Simulation summary

InGaZnO4 in the amorphous state, In atom (bonded to 5 O; 2.59 Å from the defect) at an O vacancy holding two H (charge +2; as one H on metal and a hydroxyl; the missing O was bonded to 2 In and 1 Ga; nearest metals Ga at 1.8 Å, In at 2.1 Å, In at 3.0 Å, Ga at 3.7 Å and Ga at 3.7 Å); LAK on r2SCAN geometries (remark: such values missed their lab check, which had only other elements; a learned potential made the glass); quadrupole coupling C_Q of ¹¹⁵In: 248 MHz